DFT results

Crystal & Symmetry & Case & Functional & Remark & ρ_res [μΩ cm] & Specific residual resistivity of the defects ρ0/c [μΩ cm per % of sites] \\
\hline
AlCo & Pm-3m & C atoms dispersed at random in the lattice interstices, concentration of 2.8 per 100 lattice sites, magnetic moments initialized parallel, no lattice vibrations, isotropic average, spin-up and spin-down channels conducting in parallel & r2SCAN + Kubo-Greenwood on PBEsol geometries & not checked against measurements; over 15% unsure, as the sampled cells differ; spin mixing could raise it; some moments ended antiparallel, which may not be the lowest order; this functional tends to overestimate metals' moments & 74.5 & 26 \\
TiN & Fm-3m & random substitution of titanium by copper, 6% of Ti sites, equivalent to 2.9 per 100 total lattice sites, no thermal vibrations, isotropic average & r2SCAN + Kubo-Greenwood on PBEsol geometries & - & 22.2 & 7.7 \\
Ta & Im-3m & randomly placed W atoms on Ta sites, 25.0 per 100 lattice sites, atoms at rest, averaged over directions & LDA + Kubo-Greenwood on PBEsol geometries & - & 7.1 & 0.28 \\
Ru & P6_3/mmc & random substitution of ruthenium by indium, N_defects/N_sites = 3.1/100, static ions, directional average & r2SCAN + Kubo-Greenwood on PBEsol geometries & - & 21.2 & 6.8 \\
Al & Fm-3m & randomly placed Ge atoms on Al sites, 25.0 per 100 lattice sites, atoms at rest, averaged over directions & LDA + Kubo-Greenwood on PBEsol geometries & - & 11.4 & 0.46 \\
W & Im-3m & random substitution of tungsten by indium, N_defects/N_sites = 3.0/100, static ions, directional average & r2SCAN + Kubo-Greenwood on PBEsol geometries & spin-orbit coupling, which is left out, would probably raise it & 30.9 & 10 \\
TiSi & Pnma & random substitution of silicon by fluorine, 12% of Si sites, equivalent to 6.2 per 100 total lattice sites, no thermal vibrations, isotropic average & PBEsol + Kubo-Greenwood & may be somewhat high, as the method gives the perfect crystal a resistivity too; the host has few or slow carriers, so it may be off severalfold; many defects may have changed form on relaxing & 197 & 32 \\
Cu & Fm-3m & random substitution of copper by rhenium, N_defects/N_sites = 12.0/100, static ions, directional average & LDA + Kubo-Greenwood on PBEsol geometries & - & 144 & 12 \\
Al2Cu & I4/mcm & random substitution of aluminum by tin, 9% of Al sites, equivalent to 6.2 per 100 total lattice sites, no thermal vibrations, isotropic average & LDA + Kubo-Greenwood on PBEsol geometries & may be somewhat high, as the method gives the perfect crystal a resistivity too & 3.5 & 0.57 \\
ZrN & Fm-3m & randomly placed Ru atoms on Zr sites, 2.9 per 100 lattice sites, or 6% of the Zr sites, atoms at rest, averaged over directions & PBEsol + Kubo-Greenwood & - & 35.4 & 12 \\
Rh & Fm-3m & random substitution of rhodium by ruthenium, N_defects/N_sites = 5.8/100, static ions, directional average & r2SCAN + Kubo-Greenwood on PBEsol geometries & - & 3.0 & 0.52 \\